Computed values

| compound | space group | theory | DOS near EF (about ±0.2 eV) [states/eV per atom] |
|---|---|---|---|
| eta-Cu2In | P63/mmc | DFT-PBEsol | 0.173 |